{"compound": "diamond cubic Si", "space_group": "Fd-3m", "system": "Rh on Si's site", "method": "r2SCAN with HSE06 band edges", "remark": "unreliable, as a larger cell changes the relaxation energy greatly", "mean phonon energy E_ph for capture of a hole by the 0 charge state [meV]": 35}
{"compound": "(110) face of CsCl-type RhAl with an isolated S adatom in each surface cell", "system": "cell cross-section parallel to the surface: 100 Å²", "method": "r2SCAN meta-GGA", "average interfacial Al-S bond length (added atoms to substrate) [angstrom]": 2.28, "average interfacial Rh-S bond length (added atoms to substrate) [angstrom]": 2.69}
{"compound": "single V atom on Se-deficient freestanding monolayer 1T-PtSe2, one Se atom removed from the top surface", "method": "HSE06+rVV10 on r2SCAN+rVV10 geometries", "remark": "the same calculation in r2SCAN+rVV10 missed its lab check; a lower state that displaces an atom of the sheet isn't counted", "adsorption energy at the most stable site, relative to the isolated atom (positive = bound) [eV]": 4.68, "energy at the global minimum site vs. adatom on the pristine sheet [eV]": -1.98}
{"compound": "a free-standing (11-20) film of 10 cation layers cut from wurtzite (P63mc) GaN", "system": "in-plane lattice relaxed, with areas as cut, bare", "method": "r2SCAN+rVV10", "remark": "not checked against measurements", "layer-averaged cation Bader charge (cation layer 1 from the surface, mean of top and bottom) [e]": 1.52, "layer-averaged cation Bader charge (cation layer 2 from the surface, mean of top and bottom) [e]": 1.62, "layer-averaged cation Bader charge (cation layer 3 from the surface, mean of top and bottom) [e]": 1.61, "layer-averaged cation Bader charge (cation layer 4 from the surface, mean of top and bottom) [e]": 1.62, "layer-averaged cation Bader charge (cation layer 5 from the surface, mean of top and bottom) [e]": 1.62}
{"compound": "NH2NH* dissociation to NHNH* + H* at the (111) surface of rhodium", "method": "optB88-vdW//rev-vdW-DF2", "remark": "the same calculation in rev-vdW-DF2 missed its lab check", "activation energy (E_a) relative to the adsorbed reactant state [eV]": 1.10}
{"compound": "bare GaN(11-20) surface", "system": "reaction Al (adatom) + Ga (top layer) → Al (top layer) + Ga (adatom) (incorporation of an adatom), 1.14 nm² surface cell", "method": "r2SCAN+rVV10", "remark": "includes a rearrangement of the surface", "Bader charge of the Al atom (as an adatom) [e]": 0.90, "Bader charge of the Al atom (in the top layer) [e]": 2.44}
{"compound": "beta-Si3N4", "system": "Au_Si defect, charge -2, spin 1/2, about C1 symmetry, nucleus: N with 2 Si at 1.65 Å and 1 Au at 2.04 Å, 2.04 Å from the atom with the most spin", "method": "r2SCAN on HSE06 geometries", "remark": "in a test radical the isotropic part was over 25% off the all-electron value", "¹⁴N isotropic hyperfine coupling constant [MHz]": 16.5, "b(¹⁴N) in A∥ = a + 2b [MHz]": 4.21}
{"compound": "isolated system of one neutral helium atom and one neutral selenium atom", "system": "lowest-lying state found, central collision (b = 0), energy in the centre-of-mass frame", "method": "scalar-relativistic PBE0", "remark": "not checked against measurements", "distance of closest approach at 1 eV [angstrom]": 1.902, "distance of closest approach at 3 eV [angstrom]": 1.333, "distance of closest approach at 10 eV [angstrom]": 1.035, "distance of closest approach at 30 eV [angstrom]": 0.818, "distance of closest approach at 100 eV [angstrom]": 0.592, "distance of closest approach at 300 eV [angstrom]": 0.3943}
{"compound": "AlH2Cl* dissociation to AlHCl* + H* on the IrAl(110) surface exposing both Al and Ir", "method": "harmonic transition-state theory on r2SCAN+rVV10//rev-vdW-DF2", "remark": "the same calculation in rev-vdW-DF2 missed its lab check on barriers", "reactive sticking coefficient at 300 °C (log10)": 0.0}
{"compound": "the reactant complex of the gas-phase protolysis NbBr5 + N2H4 → Nb(NH2NH)Br4 + HBr", "system": "singlet", "method": "PBE0-D3(BJ)//ωB97X-D3(BJ)", "remark": "not checked against measurements", "H(298 K) − ΣH(free reactants, 298 K) [kJ/mol]": -114.1}
{"compound": "Mo", "space_group": "Im-3m", "system": "free-standing 0.18 nm thick (111) film, 2 atomic layers", "method": "RPBE on rescaled r2SCAN geometries", "remark": "not checked against measurements", "energy ΔE above the bulk crystalline phase (T = 0 K) [eV per atom]": 3.199, "surface excess energy based on nominal area at 0 K [J m⁻²]": 2.94}
{"compound": "reaction [Ca(H2O)8]²⁺ + HO2⁻ ⇌ [Ca(HO2)(H2O)6]⁺ + 2 H2O in aqueous solution", "system": "ligand, in any protonation state: peroxide", "method": "r2SCAN-D4/SMD//B3LYP-D4 with 12 explicit outer waters", "remark": "the same calculation in ωB97M-V/SMD missed its lab check; the method's mean absolute error on like measurements is 1.9 log units", "log K for binding at 25 °C": 3.3}
{"compound": "wurtzite ZnO", "system": "Fe_Zn defect, charge +1, spin 5/2, about C3v symmetry, nucleus: Zn with 4 O at 1.95 to 2.04 Å, 3.24 Å from the atom with the most spin, mean of 3 alike", "method": "r2SCAN on HSE06 geometries", "eQV_zz/h (⁶⁷Zn) [MHz]": 14.0, "integrated spin magnetization in the atom's Voronoi volume [electrons]": 0.006}
{"compound": "polar orthorhombic (Pca21) Hf0.5Zr0.5O2 with Gd on 3.12% of the cation sites, Ga on 3.12% of the cation sites and compensating vacancies on 1.56% of the O sites", "system": "stress-free, one quasi-random Hf15Zr15GdGaO63 cell, single domain, axis 1 the long one and 3 along the polarization as counted from fluorite", "method": "r2SCAN meta-GGA", "remark": "not checked against measurements", "e33 [C m⁻²]": -1.14, "e31 [C m⁻²]": -1.57, "e32 [C m⁻²]": -1.47, "e15 [C m⁻²]": -0.20, "e24 [C m⁻²]": 0.75}
{"compound": "the gas-phase reaction GeH3(NHMe) → GeH4 + HN=CH2", "method": "transition-state theory on ωB97M-V//PBE0-D3(BJ)", "remark": "not checked against measurements", "common logarithm of the unimolecular rate coefficient in the high-pressure limit (s⁻¹), 200 °C": -25.4, "common logarithm of the unimolecular rate coefficient in the high-pressure limit (s⁻¹), 300 °C": -18.7, "common logarithm of the unimolecular rate coefficient in the high-pressure limit (s⁻¹), 400 °C": -13.9}
{"compound": "the gas-phase reaction Ca(NEt2)2 → Ca(NHEt)(NEt2) + C2H4", "method": "r2SCAN-D4//PBE0-D3(BJ)", "remark": "not checked against measurements", "298 K reaction enthalpy [kJ/mol]": 90.5}
{"compound": "α-cristobalite SiO2(101) surface with 4.9 single silanol groups per nm²", "system": "O atom (in C3H11HfO6Ti; bonded to C and Ti; one of 2 alike) of the adsorbed product of the step Hf-O-H* + Ti(OMe)4 → Hf-O-Ti(OMe)3* + MeOH (earlier: HfCl4 binds at O-H and loses Cl as HCl, then H2O replaces the grafted group's Cl with OH, releasing HCl (three times)), coverage = 0.61/nm2", "method": "HSE06 ΔSCF on r2SCAN+rVV10 geometries", "remark": "not checked against measurements; the product may have lower forms", "core-level O 1s binding-energy shift (relative to O bonded to C and Ti in gaseous Ti(OMe)4) [eV]": 0.66}
{"compound": "CoSi2", "space_group": "Fm-3m", "system": "complex of one Si atom on an Co site and one Co vacancy", "method": "r2SCAN + transition-state theory with r2SCAN vibrations", "remark": "this method missed its lab check on diffusion in compounds; the vibrations may not be converged with the k-points", "base-10 logarithm of the defect diffusivity in cm²/s at 300 °C": -21.9}
{"compound": "pristine Ru(0001)", "system": "reaction [C5H6O2]H* + RuCp2 → [C5H6O2]Ru(C5H5)* + CpH (RuCp2 = bis(cyclopentadienyl)ruthenium) at a full inhibitor layer of acetylacetone (enol) (bound by Hacac → C5H7O2* + ½ H2; 2.5 per nm²), 1.57 nm² supercell", "method": "r2SCAN+rVV10", "q_Bader of the reacting O atom at the transition state [e]": -1.16, "q_Bader of the reacting H atom at the transition state [e]": 0.42, "q_Bader of the reacting Ru atom at the transition state [e]": 0.78, "q_Bader of the reacting C atom at the transition state [e]": -0.17}
{"compound": "orthorhombic Sb2Se3", "space_group": "Pnma", "system": "Na_Sb defect, Wyckoff position 4c, coordinated by 6 Se at an average distance of 2.95 Å", "method": "HSE06 hybrid DFT", "(0/2−) charge transition level above the VBM [eV]": 0.45, "(0/2−) charge transition level below the CBM [eV]": 1.01}
{"compound": "oxidative addition reaction RhCl(CO)2 + SiH2Cl2 → RhH(SiHCl2)Cl(CO)2 in the gas phase", "method": "ωB97M-V//ωB97X-D3(BJ)", "remark": "this method missed its lab check on transition metals' reaction enthalpies", "ΔH_r(T = 298 K) [kJ/mol]": -96.2, "reaction Gibbs energy Δ_rG at 100 °C and 1 bar [kJ/mol]": -32.8, "reaction Gibbs energy Δ_rG at 200 °C and 1 bar [kJ/mol]": -14.9, "reaction Gibbs energy Δ_rG at 300 °C and 1 bar [kJ/mol]": 2.9, "reaction Gibbs energy Δ_rG at 400 °C and 1 bar [kJ/mol]": 20.7}
{"compound": "isolated system of one neutral germanium atom and one neutral tin atom", "system": "lowest of the calculated electronic states", "method": "scalar-relativistic r2SCAN", "energy gap between the two lowest electronic configurations found at 0.4 Å [eV]": 0.83, "energy gap between the two lowest electronic configurations found at 0.45 Å [eV]": 0.32, "energy gap between the two lowest electronic configurations found at 0.5 Å [eV]": 0.49, "energy gap between the two lowest electronic configurations found at 0.6 Å [eV]": 0.20, "energy gap between the two lowest electronic configurations found at 1.8 Å [eV]": 0.52, "energy gap between the two lowest electronic configurations found at 2 Å [eV]": 0.24}
{"compound": "gas-phase dissociation Mo(EtCp)(CO)⁻ → Mo(CO)⁻ + EtCp", "method": "ωB97M-V//ωB97X-D3(BJ)", "remark": "not checked against measurements; a ground state's spin is unsure; spin-contaminated", "reaction energy for dissociation at 0 K [eV]": 3.93}
{"compound": "vacuum-separated ZrO2 (101) slab containing 8 cation planes and constructed from the tetragonal structure (space group P42/nmc)", "system": "indices for (a, b, c) = (3.6, 3.6, 5.2) Å, 4 H2O(ads) per 45 Å² on each side", "method": "r2SCAN+rVV10", "remark": "not checked against measurements", "average metal–oxygen bond distance for surface O bonded to 3 cations [angstrom]": 2.09, "average Bader charge of surface O_3c [e]": -1.29, "average metal–oxygen bond distance for surface O bonded to 4 cations [angstrom]": 2.25, "average Bader charge of surface O_4c [e]": -1.33, "⟨M–OH⟩ bond length for surface OH on 1 metal center [angstrom]": 2.13, "average Bader charge on surface OH species coordinated to 1 metal atom [e]": -0.71}
{"compound": "a-InGaZnO (In:Ga:Zn = 4:2:3)", "system": "O atom (bonded to 2 Ga and 1 Zn; 2.92 Å from the defect) at an O vacancy (charge 0; the missing O was bonded to 2 In and 1 Ga; nearest metals Ga at 1.6 Å, In at 1.8 Å, In at 1.9 Å, In at 3.1 Å and Ga at 3.3 Å)", "method": "r2SCAN meta-GGA", "remark": "not checked against measurements; a learned potential made the glass; with the core hole its sign may differ", "initial-state O 1s core-level shift (CLS) from the mean O binding energy in the defect-free film [eV]": -0.12, "O 1s binding energy shift in the initial-state approximation, relative to the same atom without the defect [eV]": 0.00}
{"compound": "BuSH adsorbed on hydroxylated monoclinic HfO2(-111), with 2.3 terminal OH and 2.3 bridging OH per nm²", "system": "coverage 0.76 × 10¹⁴ cm⁻², molecular state", "method": "r2SCAN+rVV10", "remark": "not checked against measurements", "E_slab+ads − E_slab − E_ads,free [eV]": -1.26}
{"compound": "delta-Ni3Sb", "system": "(100) top surface, in-plane current perpendicular to [001], single crystal, fully diffuse surfaces, setting with a < b", "method": "r2SCAN + a Boltzmann size-effect model", "remark": "not checked against measurements; its bulk resistivity comes from a calculation that missed its lab check", "thin-film resistivity at 295 K and 5 nm thickness [μΩ-cm]": 26.1, "thin-film resistivity at 295 K and 10 nm thickness [μΩ-cm]": 21.0, "thin-film resistivity at 295 K and 20 nm thickness [μΩ-cm]": 18.1}
{"compound": "ZnInGaO4", "space_group": "R3m", "system": "Na_Zn defect, ordered approximant, net defect charge -1 e", "method": "r2SCAN meta-GGA", "Na displacement from the ideal lattice site [angstrom]": 0.05}
{"compound": "amorphous Ga-Zn-O with Ga:Zn = 1:2", "system": "Zn atom (bonded to 4 O; 3.76 Å from the defect) at an O vacancy (charge 0; the missing O was bonded to 4 Zn; nearest metals Zn at 1.5 Å, Zn at 1.5 Å, Zn at 1.8 Å, Ga at 2.9 Å and Zn at 3.0 Å)", "method": "HSE06 on r2SCAN geometries", "remark": "such values missed their lab check; a learned potential made the glass", "nuclear quadrupole coupling constant C_Q of ⁶⁷Zn [MHz]": -9.3}
{"compound": "FSG (SiOF) with 7 at.% F (modeled as Si36F8O68)", "system": "one Kr atom, saddle point at a single cell's diffusion bottleneck, in an Si7O7 ring, centered 2.02 Å from the closest atom of the guest-free glass, closest contact d(Kr–O) = 2.79 Å", "method": "r2SCAN+rVV10", "remark": "the glass is a bond-switching model", "Bader charge on Kr [e]": 0.02, "maximum host-atom displacement [angstrom]": 0.79, "host strain energy [eV]": 0.61}
{"compound": "Al-terminated L12 Al3Sc(100) under a thin melt-quenched Al2O3 layer", "system": "layer atom density 49 per nm², sample mean (N = 2), simulation cell area 134 Å²", "method": "r2SCAN + Boltzmann transport", "remark": "this method missed its lab check on pure metals; a learned potential made the layer", "1 − p, with p the Fuchs specularity parameter (0 for specular reflection)": 0.794, "one surface's contribution to (ρ − ρ_0)d in a thick film [μΩ cm nm]": 21.28}
{"compound": "an isolated pair of neutral Si and V atoms", "system": "lowest electronic state found, relative to the separate atoms", "method": "scalar-relativistic ωB97M-V", "remark": "not checked against measurements", "V(r = 0.15 Å) [eV]": 11084.0, "V(r = 0.2 Å) [eV]": 6339.0, "V(r = 0.25 Å) [eV]": 4025.5, "V(r = 0.3 Å) [eV]": 2739.1, "V(r = 0.35 Å) [eV]": 1864.2, "V(r = 0.4 Å) [eV]": 1302.6}